Simulation summary

| Crystal | Space group | Theory | Bulk modulus [GPa] |
|---|---|---|---|
| AlB2As2Sb | Imm2 | PET-OMAD-S (machine-learned potential) | 94 |
| ZrWSe2Te2 | P3m1 | rVV10 | 36 |